Simulation summary

At the DFT (PBE) level, CeZrOs4 (P-3m1) shows a crystal density of 15.50 g/cm^3, a ΔE vs. competing phases of 21 meV/atom, a cohesion energy of 7.65 eV per atom and a density of states at the Fermi level of 1.00 per eV per atom.
According to r2SCAN+rVV10, ZnInGaS4 (I-4) has a volume of 22.0 Å³/atom.
According to learned potential, on a structure that it relaxed and DFT didn't, the (110) face of Au2Hf (I4/mmm) has a MLIP adsorption energy E_ads of H at the MLIP-relaxed geometry of -0.02 eV, a ΔE_ads of OH (ML potential for both geometry optimisation and energy) of -1.75 eV and a hydrogen adsorption energy minus OH adsorption energy, relaxed and evaluated with a machine-learning interatomic potential of 1.73 eV.
According to r2SCAN meta-GGA, a neutral O vacancy in Al2BAs2O8(AsO4) (C2) (O-rich) has a defect formation enthalpy ΔHf of 2.69 eV.
At the VASP (PBE, half hole) level, the Si dimer terminated by Br on the left atom and NH2 on the right at a strain of +2% shows a N(1s) core-electron binding energy shift of -0.51 eV.
At the r2SCAN meta-GGA level, LaWN3 (Ima2) shows a volume of 13.0 Å³/atom.
According to r2SCAN meta-GGA, HfSi3 (Cmcm) has a net magnetic moment μ of 0.00 μB/atom.
At the PBEsol ΔSCF level, Ca2P2F13Cl (P-1) shows a Ce³⁺ Stokes shift of 0.19 eV.
At the r2SCAN meta-GGA level, Ni2DySb2 (P4/nmm) shows a ΔHf of -0.59 eV per atom.
At the r2SCAN meta-GGA level, the H_i defect in cubic Laves phase Mg2La shows a single-atom hydrogen binding energy in the host of 0.46 eV, a partial atomic volume of a single added H atom of 3.5 Å^3 and a change in total magnetization of the cell upon insertion of one H atom of 0.00 Bohr magnetons.
According to Golden-rule ionisation rates on PBE orbitals with energies corrected to HSE06, a 20 µm thick 3C-C layer with a doping concentration of 2 × 10¹⁵ cm⁻³ has a threshold energy for hole-initiated impact ionization of 7.74 eV.
According to HSE (33% exact exchange) defect and phase energies in mass action, GaAs–GaP alloy (20% GaP) doped with Be to 10^19 cm⁻³, grown at 900 °C, anion share 0.57 and a hydrogen partial pressure of 10^−1 bar, with a post-growth anneal at 550 °C has a solute supersaturation Δμ of -0.462 eV.
At the HSE06 hybrid DFT level, LiSb2AsO8 (Cmmm) shows a calculated direct band gap of 2.56 eV.
At the r2SCAN+rVV10 level, the (001) face of protactinium carbide (PaC) (Pmmm) shows a specific surface energy of 1.17 J m-2.
According to r2SCAN meta-GGA, RhLaSb (Pnma) has a crystal density of 8.56 g/cm^3, a ΔE vs. competing phases of -11 meV/atom, a cohesion energy of 5.06 eV per atom and a density of states at the Fermi level of 0.76 per eV per atom.
At the the study of a defect (r2SCAN+rVV10, against HSE06's band edges, with one trapped carrier's self-interaction removed) level, P on S's site in ZnBeS2 (R3m) shows a defect formation energy at mid-gap under the most favorable growth conditions of 0.42 eV.
At the r2SCAN meta-GGA level, BaCeN2 (R-3m) shows a volume of 18.7 Å³/atom.
According to r2SCAN meta-GGA, barium magnesium orthosilicate (BaMgSiO4) (P6_3) has a volume of 15.1 Å³/atom.
At the r2SCAN meta-GGA level, Ga2CoFe (I4/mmm) shows a crystal density of 8.67 g/cm^3, a ΔE vs. competing phases of 104 meV/atom, a cohesion energy of 3.85 eV per atom and a density of states at the Fermi level of 0.29 per eV per atom.
At the DFT (PBE) level, AcTe (Pm-3m) shows a ΔHf of -1.40 eV per atom.
At the r2SCAN meta-GGA level, Zr2ON2 (Iba2) shows a volume of 13.1 Å³/atom.
According to r2SCAN meta-GGA, Pd5La (P6/mmm) has a crystal density of 10.07 g/cm^3, a ΔE vs. competing phases of -36 meV/atom, a cohesion energy of 4.67 eV per atom and a density of states at the Fermi level of 0.99 per eV per atom.
According to r2SCAN meta-GGA, Si: silicon with 4 Si added, in charge state +2, structure 7d0ed7 has a relative energy (starting structure = 0) of -0.81 eV.
At the DFT (PBE) level, NbRh5 (P-62m) shows a crystal density of 11.53 g/cm^3, a ΔE vs. competing phases of 40 meV/atom, a cohesion energy of 6.25 eV per atom and a density of states at the Fermi level of 1.27 per eV per atom.
At the Quantum ESPRESSO (PBE, unrelaxed) level, crystalline IrSn2 (C1) at Sn-richness level 0.2 shows an average surface energy of 0.726 J m-2, an area fraction of the dominant facets of 70.4 % and an average work function of 4.39 eV.
At the r2SCAN meta-GGA level, YNaSi2N4 (I-4) shows a net magnetic moment μ of 0.00 μB/atom.
At the HSE06 hybrid DFT level, Ge3S4F4 (P-4) shows a calculated bandgap energy of 3.99 eV.
According to r2SCAN+rVV10, Hf2N2Po (Immm) has a volume of 19.6 Å³/atom.
According to r2SCAN+rVV10, TlYTe4 (P4/nbm) has a volume of 32.9 Å³/atom.
According to r2SCAN meta-GGA, SiO2: α-quartz with 1 B added, and 1 O and 1 Si removed, in charge state −1, structure 7a5c55 has a relative energy (starting structure = 0) of -4.59 eV.
At the DFT (PBE) level, the (111) surface of Ni3As (Pm-3m) (no spin) shows an electron work function of 4.65 eV.
According to VASP (PBEsol), SiGe:Ga (16% Ge, N_Ga = 10^19.97 cm⁻³, T_growth = 900 °C) has a log10 p (cm^-3) of 19.97, a log10 of the compensating charge concentration in cm⁻³ of 13.34, a log10 of the solubility limit in cm⁻³ of 20.18 and a solute supersaturation Δμ of -0.0748 eV.